DFT results

ωB97M-V//r²SCAN+rVV10 run on α-cristobalite SiO₂(101) with 4.9 Q3 silanols (single Si-OH) per nm², reaction O-SbCl2* + H2O → O-SbCl(OH)* + HCl (co-reactant's ligand exchange; following O-H* + SbCl3 → O-SbCl2* + HCl; the grafted Sb is bonded to one O of the surface), cell cross-section 1.63 nm² parallel to the surface (remark: r2SCAN+rVV10 missed its lab check on barriers; a barrierless path may exist; the products lie above the transition state; the saddle covers only part of the step) finished: activation barrier (from the adsorbed state) = 0.75 eV, transition-state energy (relative to the separated reactants) = 0.05 eV, overall barrier (largest rise from any state to a later one, desorption included) = 1.15 eV
HSE06-D3(BJ)//r²SCAN+rVV10 with a ωB97M-V cluster correction run on Ge(111):H (1 H per top Ge), etch step (*Ge)SiCl3 + HF(g) + H2O(g) → *GeH + H2O(g) + SiCl3F(g) (HF breaking the last Si-Ge back bond, with H2O as the proton's relay), computational cell spanning 1.25 nm² in the surface plane (remark: r2SCAN+rVV10 missed its lab check on barriers) finished: activation barrier (from the adsorbed state) = 1.80 eV, transition-state energy (relative to the separated reactants) = 1.09 eV, reverse barrier (from the adsorbed products) = 2.27 eV